{"compound": "ordered BiOCl0.5Br0.5", "space_group": "P4mm", "system": "isolated sheet, 1 monolayer", "method": "HSE06@PBE", "calculated Eg^dir [eV]": 4.211}
{"compound": "SrPb2F6", "space_group": "Immm", "method": "sX-LDA", "calculated Eg^dir [eV]": 6.114}
{"compound": "PbSn5Te6", "space_group": "C2/m", "system": "(010) surface, 13.4 Å film", "method": "HSEsol", "calculated Eg^dir [eV]": 0.816}
{"compound": "(1 0 0)-oriented CaWO4 surface", "space_group": "I41/amd", "system": "film 3.7 angstroms in thickness", "method": "HISS", "calculated Eg^dir [eV]": 6.945}
{"compound": "NbS2F2", "space_group": "P-1", "system": "isolated sheet, 2L", "method": "HSE06+D3", "calculated Eg^dir [eV]": 2.921}
{"compound": "(1 1 0)-oriented ordered Cs0.8K0.2Au surface", "space_group": "P4/mmm", "system": "film 11.7 angstroms in thickness", "method": "hybrid DFT (HSE06)", "calculated Eg^dir [eV]": 1.222}
{"compound": "KSnFBr2", "space_group": "P21/m", "system": "isolated sheet, 1 monolayer", "method": "HSE06+D3", "calculated Eg^dir [eV]": 4.102}
{"compound": "ordered In0.5Ga0.5S0.5Se0.5", "space_group": "P3m1", "system": "isolated sheet, 1 monolayer", "method": "HISS", "calculated Eg^dir [eV]": 2.660, "hole conductivity effective mass (directional harmonic mean) [mₑ]": 0.288}
{"compound": "Cu2SnBr6", "space_group": "R-3", "system": "isolated sheet, 2L", "method": "HISS", "calculated Eg^dir [eV]": 2.212}
{"compound": "Ba4BiI5", "space_group": "Immm", "system": "(100) surface, 10.3 Å film", "method": "hybrid DFT (HSE06)", "calculated Eg^dir [eV]": 1.448}
{"compound": "(1 0 0)-oriented Sr2Ti2As2OF2 surface", "space_group": "I4/mmm", "system": "film 8.0 angstroms in thickness", "method": "hybrid DFT (HSE06)", "calculated Eg^dir [eV]": 0.541}
{"compound": "Sn3S4Se2", "space_group": "C2/m", "method": "rev-vdW-DF2", "calculated Eg^dir [eV]": 0.924}
{"compound": "(1 0 0)-oriented Pb3S2Se surface", "space_group": "Immm", "system": "film 8.4 angstroms in thickness", "method": "hybrid DFT (HSE06)", "calculated Eg^dir [eV]": 1.954}
{"compound": "Ga5AlP4As2", "space_group": "Cm", "method": "DFT (LDA)", "calculated Eg^dir [eV]": 1.180}
{"compound": "AgZn2BO4", "space_group": "I-42m", "method": "DFT-PBEsol", "calculated Eg^dir [eV]": 1.244}
{"compound": "(1 0 0)-oriented Rb2TiCl4Br2 surface", "space_group": "I4/mmm", "system": "film 10.7 angstroms in thickness", "method": "HISS", "calculated Eg^dir [eV]": 3.723}